Computed values

Al3 Hf6 In1 Ti6 in #42 by PET-OMAD-S (machine-learned potential) → modulus of rigidity (Hill average) 51.97 GPa, Hill-averaged Young's modulus 134.0 GPa, highest Γ-point phonon frequency of the simulation cell 322.3 cm⁻¹, alloy formation enthalpy from the Pmm2 parent compounds Hf₃Ti₃Al₂ and Hf₃Ti₃In₂ 4.803 meV/atom, ν (Hill average) 0.290, polycrystalline longitudinal elastic wave velocity vl 4.487 km s⁻¹
Hf2CuGa in Fm-3m by PET-OMat-S (machine-learned potential) → modulus of rigidity (Hill average) 38.73 GPa, Hill-averaged Young's modulus 105.5 GPa, elastic stiffness coefficient c11 149.8 GPa, elastic stiffness coefficient c12 115.2 GPa, elastic stiffness coefficient c44 65.81 GPa, ν (Hill average) 0.361
Y2Ir3Ga in P63/mmc by PET-MAD-S 1.6 (machine-learned potential) → modulus of rigidity (Hill average) 67.15 GPa, Hill-averaged Young's modulus 176.4 GPa, elastic stiffness coefficient c11 274.5 GPa, elastic stiffness coefficient c12 99.20 GPa, elastic stiffness coefficient c13 97.64 GPa, elastic stiffness coefficient c33 279.8 GPa
Ba1 F6 Rb1 Rh1 in #216 by PBEsol → modulus of rigidity (Hill average) 18.90 GPa, Hill-averaged Young's modulus 49.14 GPa, elastic stiffness coefficient c11 71.08 GPa, elastic stiffness coefficient c12 25.87 GPa
Al2B6N5P3 in P3m1 by PBEsol → modulus of rigidity (Hill average) 136.6 GPa, Hill-averaged Young's modulus 336.8 GPa, elastic stiffness coefficient c11 382.6 GPa, elastic stiffness coefficient c12 130.6 GPa, elastic stiffness coefficient c13 74.58 GPa
Al1 In1 S6 Si2 in #149 by HSE06+D3 → modulus of rigidity (Hill average) 17.19 GPa, Hill-averaged Young's modulus 43.62 GPa, alloy formation enthalpy from the P-31m parent compounds InSiS₃ and AlSiS₃ 7.912 meV/atom, ν (Hill average) 0.268
Co3 Mg4 Rh1 Si2 in #38 by MACE-MPA-0 (machine-learned potential) → modulus of rigidity (Hill average) 35.19 GPa, Hill-averaged Young's modulus 94.55 GPa, highest Γ-point phonon frequency of the simulation cell 381.4 cm⁻¹, alloy formation enthalpy from the P4/mbm parent compounds Mg₂Co₂Si and Mg₂Rh₂Si -2.423 meV/atom, ν (Hill average) 0.343, polycrystalline longitudinal elastic wave velocity vl 5.502 km s⁻¹
Ba1 Ge2 La1 in #63 by MACE-MPA-0 (machine-learned potential) → modulus of rigidity (Hill average) 22.36 GPa, Hill-averaged Young's modulus 55.24 GPa, highest Γ-point phonon frequency of the simulation cell 162.4 cm⁻¹, ν (Hill average) 0.236, polycrystalline longitudinal elastic wave velocity vl 3.349 km s⁻¹, polycrystalline transverse sound velocity 1.970 km s⁻¹
Ca1 Ru4 Sn6 in #121 by PET-OMAD-S (machine-learned potential) → modulus of rigidity (Hill average) 62.92 GPa, Hill-averaged Young's modulus 160.8 GPa, elastic stiffness coefficient c11 207.8 GPa, elastic stiffness coefficient c12 61.38 GPa, elastic stiffness coefficient c13 87.49 GPa, elastic stiffness coefficient c33 199.5 GPa
La2CeIn2 in Immm by PET-OMat-S (machine-learned potential) (remark: doubtful: it relaxed to a cell whose proportions differ from the given one's by over 8%) → modulus of rigidity (Hill average) 17.45 GPa, Hill-averaged Young's modulus 45.23 GPa, highest Γ-point phonon frequency of the simulation cell 135.8 cm⁻¹, alloy formation enthalpy from the Immm parent compounds La₃In₂ and Ce₃In₂ 32.98 meV/atom, ν (Hill average) 0.296, polycrystalline longitudinal elastic wave velocity vl 3.034 km s⁻¹
Ag5 Au3 Sn1 in #44 by PET-OMAD-S (machine-learned potential) → modulus of rigidity (Hill average) 27.71 GPa, Hill-averaged Young's modulus 77.06 GPa, highest Γ-point phonon frequency of the simulation cell 146.9 cm⁻¹, alloy formation enthalpy from the I4/mmm parent compounds Ag₈Sn and Au₈Sn -34.58 meV/atom, ν (Hill average) 0.391, polycrystalline longitudinal elastic wave velocity vl 3.412 km s⁻¹
Al5 Cu1 Ru4 in #83 by SevenNet-0 (machine-learned potential) → modulus of rigidity (Hill average) 52.30 GPa, Hill-averaged Young's modulus 141.7 GPa, elastic stiffness coefficient c11 222.0 GPa, elastic stiffness coefficient c12 127.1 GPa, elastic stiffness coefficient c13 129.8 GPa, elastic stiffness coefficient c33 240.7 GPa